methylated amorphous SiO₂ as a model for SiOCH, with 2.8 Si–CH₃ nm⁻² and 1.4 OH nm⁻², reaction O-H* + Mo(cht)(CO)3 → O-Mo(CO)3(cht·H)* (Mo(cht)(CO)3 = tricarbonyl(cycloheptatriene)molybdenum), 1.45 nm² surface unit cell, gas-phase pressure of 10 Pa / transition-state theory on r2SCAN+rVV10 (remark: this method missed its lab check on sticking probabilities; a lower path may exist; a structure isn't fully relaxed; one patch of a glass that a learned potential made; the product can fall back, so it assumes a further step that takes 1 s; the slab may have a lower form) / log10(net TOF / s⁻¹) at 150 °C, without competing reactions: -8.5 / log10(net TOF / s⁻¹) at 250 °C, without competing reactions: -9.8 / log10(net TOF / s⁻¹) at 350 °C, without competing reactions: -10.6 / log10(net TOF / s⁻¹) at 450 °C, without competing reactions: -11.2